Calculated properties

compound & space group & system & method & remark & result \\
\hline
freestanding (11-20)-oriented α-Al$_{2}$O$_{3}$ (corundum structure, R-3c) film 6 cation layers thick & - & indexed on a 4.8 × 4.8 × 13.0 Å cell, with 2 HF taken up on each face per 36 Å² cell & r2SCAN on r2SCAN+rVV10 geometries & not checked against measurements & E$_{surf}$ (mean of both faces, relative to the crystal and free HF at 0 K) -0.1 J/m^2; energy relative to bulk corundum (α phase, R-3c) and isolated HF at 0 K -13.2 meV per cation; average adsorption energy E$_{ads}$ per HF molecule, referenced to the clean slab (negative if favourable) -2.620 eV \\
β-Si3N4 & P63/m & interstitial O, charge -1, spin 1/2, about Cs symmetry, nucleus: N with 3 Si at 1.70 to 1.77 Å, 2.52 Å from the atom with the most spin, mean of 2 alike & DFT-HSE06 & this charge is never the stable one & a$_{iso}$(¹⁴N) -1.35 MHz; ¹⁴N anisotropic hyperfine constant b (A∥ = a + 2b) 0.30 MHz; quadrupolar coupling constant C$_{Q}$ for nitrogen-14 -2.57 MHz; quadrupolar asymmetry parameter η$_{Q}$ 0.12; Voronoi spin population of the atom -0.001 electrons \\
water-induced Si–O bond scission in aqueous Si(OH)$_{3}$-OSi(OH)$_{3}$ (a molecular model of SiO$_{2}$) & - & 2 further explicit waters, in pure water, associative path & ωB97M-V/C-PCM//B3LYP-D4 & this method missed its lab check & reactant-complex free energy at 25 °C, referenced to the free reactants -0.6 kJ mol⁻¹; relative Gibbs energy of intermediate 1 (adduct, 25 °C, separated reactants = 0) 55.4 kJ mol⁻¹; free energy of intermediate 2 (an adduct) with respect to the isolated reactants at 25 °C 93.6 kJ mol⁻¹; Gibbs free energy of TS3 (Si-O bond cleavage and H transfer) relative to the separated reactants at 25 °C 92.9 kJ mol⁻¹; product-complex free energy at 25 °C, referenced to the free reactants 19.6 kJ mol⁻¹ \\
gaseous Ti(SH) & - & name: (sulfanyl)titanium & PBE0-D3(BJ)//ωB97X-D3(BJ) & the doublet is spin-contaminated, so the true gap may differ much & electronic energy difference E(doublet) − E(quartet) 0.51 eV \\
AlN (wurtzite), Gd content 8.33% of cation sites & - & (0001) film at 0% biaxial strain, one quasi-random Al44Gd4N48 cell, lowest unconstrained path found for polarization reversal in 48 formula units & r2SCAN+rVV10 & 4f levels left out & volume per cation at the transition state 22.13 Å^3; c/a ratio at the transition state 1.606; computed bandgap energy (at the transition state) 3.6 eV \\
Al$_{0.25}$Ga$_{0.75}$N(0001) with adsorbed H & - & reaction Mg(C5H5)2(g) + H* → MgC5H5* + C5H6(g) (exchange with a surface group; the molecule's C atom bonds to the surface group's H atom, and the rest of the molecule stays on the surface) at a surface Ga atom, H on three top atoms in four, 1.04 nm² cell & rev-vdW-DF2//r2SCAN+rVV10 & not checked against measurements; a higher saddle may lie on the way; a lower path may exist; one random arrangement of the alloy; other bonds change too & effective energy barrier including the desorption step (largest climb from any state to any later state) 1.46 eV \\
Mo3Al & Pm-3n & interstitial O & DFT-r2SCAN & not checked against measurements & defect formation energy relative to the lowest-energy O site at the Mo-rich limit where a native defect becomes spontaneous 0.00 eV; defect formation energy relative to the lowest-energy O site at the Al-rich limit where a native defect becomes spontaneous 0.00 eV; relative formation energy of O (most stable site = 0) at chemical potentials midway between the two limits 0.00 eV \\
one K atom on free-standing monolayer 1H-MoSe2 with one Mo vacancy & - & - & RPBE on r2SCAN+rVV10 geometries & not checked against measurements; assumes that the spin changes freely & energy barrier for passing through the monolayer from the landing site 2.58 eV \\
phosphorus–niobium neutral-atom pair in isolation & - & lowest electronic state found, head-on collision, by centre-of-mass energy & scalar-relativistic r2SCAN & not checked against measurements & classical turning point at 1000 eV 0.527 Å; classical turning point at 3000 eV 0.3549 Å \\
bare W(110) & - & surface W atom (bonded to 10 W, and to O and C of the adsorbate; level with the adsorbate-free surface's top heavy atom; one of 3 alike) beside the adsorbed product of the step W(CO)6 → W(CO)5* + CO*, coverage 0.88 per nm² & PBEsol ΔSCF on r2SCAN+rVV10 geometries & its lab check passed, but had no case like this; the product may have lower forms & W 4f7/2 core-electron binding energy (CEBE) from E$_{F}$ on a scale anchored to one measured line 31.44 eV; W 4f7/2 CLS relative to the substrate component 0.05 eV \\
layered Ruddlesden-Popper perovskite Sr$_{4}$Ti$_{3}$O$_{10}$ & - & (001) film clamped to the lattice of SrMoO3, space group Aea2 & r2SCAN+rVV10 & not checked against measurements; its symmetry isn't settled & effective number of nearest neighbors around Ti 5.8; largest Ti displacement magnitude u$_{max}$ from ideal positions 0.12 Å; largest O displacement magnitude u$_{max}$ from ideal positions 0.06 Å \\
adsorbed SiHBr$_{3}$ on Si-terminated tetragonal MoSi$_{2}$(112) & - & - & optB88-vdW//rev-vdW-DF2 & the same calculation in rev-vdW-DF2 missed its lab check & adsorption energy (negative values indicate binding) -0.62 eV; ΔE$_{form}$ with HBr, SiH$_{4}$ and H$_{2}$ gases as the energy reference -2.98 eV \\